Q: What does r2SCAN meta-GGA give for Be1 Ge8 Mn3 O4 S24 Sr8 [I4̄, #82]?
A: The D_calc is 3.42 g/cm³, the energy above the convex hull of competing phases is 19 meV per atom and the atomisation energy per atom is 4.41 eV atom⁻¹.

Task: estimate the r2SCAN+rVV10 result for sulvanite Cu₃NbTe₄ [P4̄3m, #215].
Answer: D_calc 6.40 g/cm³, energy above the convex hull of competing phases -77 meV per atom and atomisation energy per atom 3.98 eV atom⁻¹

Q: What does r2SCAN meta-GGA give for YbB2 [P6/mmm]?
A: The D_calc is 9.32 g/cm³, the energy above the convex hull of competing phases is 16 meV per atom, the atomisation energy per atom is 5.30 eV atom⁻¹ and the D(EF) is 1.57 per eV per atom.
Measurements on it find a density of 9.47 g/cm³ (hexagonal, theoretical density).

Task: estimate the r2SCAN+rVV10 result for Cd4 S1 Se1 Te2 [I4̄, #82].
Answer: D_calc 5.57 g/cm³, energy above the convex hull of competing phases 14 meV per atom and atomisation energy per atom 2.64 eV atom⁻¹

Task: estimate the r2SCAN meta-GGA result for Ge2 Ni3 Y1 [C2/m, #12].
Answer: D_calc 7.69 g/cm³, energy above the convex hull of competing phases -10 meV per atom, atomisation energy per atom 4.93 eV atom⁻¹ and D(EF) 0.50 per eV per atom

Task: estimate the r2SCAN meta-GGA result for Ga1 Pd7 Sb16 Sm8 [I4̄m2, #119] (spin polarisation off).
Answer: D_calc 8.50 g/cm³ and D(EF) 0.466 per eV per atom

Q: What does r2SCAN meta-GGA give for Co3 Se4 [C2/m, #12]?
A: The D_calc is 6.92 g/cm³, the energy above the convex hull of competing phases is 36 meV per atom, the atomisation energy per atom is 3.77 eV atom⁻¹ and the D(EF) is 0.10 per eV per atom.
In the lab, Co3 Se4 (bornhardtite, Fd-3m) shows a density of 6.17 g/cm³.

Task: estimate the r2SCAN meta-GGA result for Ga6 Hf3 Mn2 [Pmmn, #59].
Answer: D_calc 9.73 g/cm³, energy above the convex hull of competing phases -12 meV per atom, atomisation energy per atom 4.33 eV atom⁻¹ and D(EF) 0.49 per eV per atom

Q: What does optB86b-vdW give for F32 Ge7 In1 [I4̄3m, #217]?
A: The D_calc is 3.24 g/cm³, the energy above the convex hull of competing phases is 65 meV per atom and the D(EF) is 0.54 per eV per atom.

Task: estimate the r2SCAN+rVV10 result for ScTe2 [Pnma].
Answer: D_calc 5.33 g/cm³, energy above the convex hull of competing phases 104 meV per atom and atomisation energy per atom 4.17 eV atom⁻¹

Task: estimate the r2SCAN meta-GGA result for CaAs2S2F4 [I4/mmm].
Answer: D_calc 4.34 g/cm³, energy above the convex hull of competing phases 325 meV per atom and atomisation energy per atom 3.72 eV atom⁻¹

Task: estimate the r2SCAN meta-GGA result for Cs1 Na1 Te1 [P4/nmm, #129].
Answer: D_calc 3.86 g/cm³, energy above the convex hull of competing phases -51 meV per atom and atomisation energy per atom 2.58 eV atom⁻¹

Q: What does r2SCAN meta-GGA give for L10 FePd?
A: The D_calc is 9.83 g/cm³, the energy above the convex hull of competing phases is 4 meV per atom, the atomisation energy per atom is 4.49 eV atom⁻¹ and the D(EF) is 0.61 per eV per atom.

Q: What does r2SCAN meta-GGA give for Pd3Ag5 [Cmmm]?
A: The D_calc is 10.94 g/cm³, the energy above the convex hull of competing phases is 4 meV per atom, the atomisation energy per atom is 3.40 eV atom⁻¹ and the D(EF) is 0.28 per eV per atom.

Q: What does r2SCAN+rVV10 give for Mn6AlGe [C2/m]?
A: The D_calc is 6.90 g/cm³, the energy above the convex hull of competing phases is -15 meV per atom, the atomisation energy per atom is 3.77 eV atom⁻¹ and the D(EF) is 0.46 per eV per atom.

Q: What does r2SCAN meta-GGA give for V3WAl2C2 [P3m1]?
A: The D_calc is 7.06 g/cm³, the energy above the convex hull of competing phases is 45 meV per atom, the atomisation energy per atom is 6.01 eV atom⁻¹ and the D(EF) is 0.53 per eV per atom.